## NbW$_2$Mo intermetallic (Immm, #71)
PET-OMat-S (machine-learned potential) results
G$_{VRH}$: 103.7 GPa
Young's modulus (Voigt–Reuss–Hill average): 274.0 GPa
ν$_{VRH}$: 0.321
longitudinal wave velocity of the polycrystalline aggregate: 5.302 km s⁻¹
isotropic aggregate V$_S$: 2.724 km s⁻¹
Debye temperature from elastic wave velocities: 356.6 K

## ScZn$_2$ intermetallic (P6$_3$/mmc, #194), (10$\bar{1}$0) surface plane, film thickness 4.5 Å
DFT (r2SCAN) results
surface formation energy: 1.4 J/m²

## Al$_2$InAs$_2$Sb (I$\bar{4}$m2, #119)
DFT-PBEsol results
theoretical largest spacing between adjacent energy levels near the Fermi level: 0.634 eV
theoretical HOMO-LUMO gap: 0.634 eV

## Ga$_3$In$_4$P$_2$As$_5$ (R3m, #160)
DFT (r2SCAN) results
theoretical HOMO-LUMO gap: 0.145 eV

## Rh$_4$Ni$_5$ intermetallic (I4/mmm, #139)
r²SCAN+rVV10 results
remark: doubtful: it includes the strain energy of another functional's geometry
E$_f$: 0.0 eV per atom

## copper germanide (Cu$_7$Ge) (Fm$\bar{3}$m, #225), tin on the germanium site, 1 in every 4 substituted
hybrid DFT (HSE06) results
remark: doubtful: it includes the strain energy of another functional's geometry
substitution energy: 0.1 eV

## MnAgIn2SeS3 (Cm)
MACE-MPA-0 (machine-learned potential) results
G$_{VRH}$: 10.76 GPa
Young's modulus (Voigt–Reuss–Hill average): 29.87 GPa
Γ-point frequency of the computational cell's topmost phonon branch: 286.1 cm^-1
energy of mixing ΔE$_{mix}$ (reference states: MnAgIn$_2$Se$_4$ and MnAgIn$_2$S$_4$, both in space group I$\bar{4}$2m): 3.477 meV per atom
ν$_{VRH}$: 0.388
longitudinal wave velocity of the polycrystalline aggregate: 3.585 km s⁻¹

## Au2CuSn (R3m), Pt substituting for Au (10-fold site), 1 in 16
hybrid DFT (HSE06) results
substitution energy: -0.7 eV

## HfAuAg (P4/mmm), (110) surface, 9.9 Å film
SOGGA results
remark: doubtful: it includes the strain energy of another functional's geometry
surface formation energy: 1.5 J/m²

## UPO$_4$Cl (Cmcm, #63)
DFT-PBEsol results
lowest zone-center optical phonon frequency (negative if imaginary): 41.66 cm^-1

## molybdenum nitride (MoN) (P6$_3$/mmc, #194), hafnium on the molybdenum site (site 1 of 2), 1 in every 36 substituted
BEEF-vdW results
remark: doubtful: it includes the strain energy of another functional's geometry
substitution energy: -2.3 eV

## cadmium tin oxide (CdSnO$_3$) (R3c, #161), (11$\bar{2}$0) surface plane, film thickness 11.1 Å
DFT (r2SCAN) results
valence band maximum below the vacuum level: 6.8 eV

## CaV3O8 (C2/m), (110) surface, 4.7 Å film
hybrid DFT (HSE06) results
largest on-site spin moment: 0.849 μ_B

## barium gold tin germanide (Ba$_2$Au$_3$Sn$_4$Ge) (P$\bar{4}$m2, #115), neutral antisite tin on the gold sublattice (5-fold site), 30-atom cell, chemical potentials of the pure elements
hybrid DFT (HSE06) results
remark: doubtful: it includes the strain energy of another functional's geometry
formation enthalpy: 0.8 eV

## chromium manganese zinc fluoride (Cr$_2$MnZnF$_8$) (C2/m, #12), (100) surface plane, film thickness 3.4 Å
DFT-PBEsol results
remark: not the ground state
WF: 4.7 eV

## Pt$_3$PdNi$_4$ intermetallic (P4mm, #99)
hybrid DFT (HSE06) results
theoretical band gap: 0.0 eV